Computed values

r2SCAN gives ScAuSi (No. 186) a Drude plasma energy ħΩ_p of 1.21 eV, a r.m.s. Fermi speed of 2.49 ×10⁵ m/s, a product of resistivity and mean free path of 145 ×10⁻¹⁶ Ω m², a minimum plasma energy ħω_p of 0.84 eV, a ħω_p (max) of 1.35 eV and a product of resistivity and electron mean free path along the most favourable axis of 139 ×10⁻¹⁶ Ω m².
r2SCAN+rVV10 shifted to the HSE06 gap predicts that Ba₈Sb₄OF₂ (No. 139) has a real part of the refractive index at 589 nm with the electric field perpendicular to c of 3.08 and a refractive index along the c axis at 589 nm of 3.14.
r2SCAN predicts that LaCo₂Zn (No. 160) has a (ρλ)_max (worst transport axis) of 27.2 ×10⁻¹⁶ Ω m² and a spin polarization of the current of 55 %.
r2SCAN gives Zr₃Pt₂AuAl₃ (No. 189) a C_abs/V of a small sphere in water (400–700 nm) of 14 μm²/μm³ and a C_abs/V of a small sphere in water (700–1350 nm) of 3.9 μm²/μm³.